Calculated properties

[binary-encounter-Bethe (BEB) theory on G0W0 levels//ωB97X-D3(BJ)] gaseous GeClI2, name: chlorodiiodogermyl radical (remark: not checked against measurements): σ_ion (total, electron impact, 70 eV) = 17.7 Å², σ_ion (total, electron impact, 100 eV) = 16.2 Å², σ_ion (total, electron impact, 200 eV) = 11.7 Å², σ_ion (total, electron impact, 500 eV) = 6.42 Å², σ_ion (total, electron impact, 1000 eV) = 3.78 Å²
[binary-encounter-Bethe (BEB) theory on Hartree-Fock orbitals with an ωB97M-V threshold] gaseous Pd(OH)(hfac), name: (hexafluoroacetylacetonato)(hydroxo)palladium (remark: not checked against measurements): σ_ion (total, electron impact, 70 eV) = 19.5 Å², σ_ion (total, electron impact, 100 eV) = 20.9 Å², σ_ion (total, electron impact, 200 eV) = 19.0 Å², σ_ion (total, electron impact, 500 eV) = 12.5 Å², σ_ion (total, electron impact, 1000 eV) = 7.91 Å²
[binary-encounter-Bethe (BEB) theory on G0W0 levels//ωB97X-D3(BJ)] gaseous MnI2, name: manganese diiodide (remark: not checked against measurements): σ_ion (total, electron impact, 70 eV) = 14.2 Å², σ_ion (total, electron impact, 100 eV) = 13.2 Å², σ_ion (total, electron impact, 200 eV) = 9.96 Å², σ_ion (total, electron impact, 500 eV) = 5.72 Å², σ_ion (total, electron impact, 1000 eV) = 3.45 Å²
[binary-encounter-Bethe (BEB) theory on G0W0 levels//ωB97X-D3(BJ)] gaseous GaMe2(hmds), name: (bis(trimethylsilyl)amido)dimethylgallium (remark: not checked against measurements): σ_ion (total, electron impact, 70 eV) = 38.2 Å², σ_ion (total, electron impact, 100 eV) = 36.7 Å², σ_ion (total, electron impact, 200 eV) = 28.8 Å², σ_ion (total, electron impact, 500 eV) = 16.8 Å², σ_ion (total, electron impact, 1000 eV) = 10.2 Å²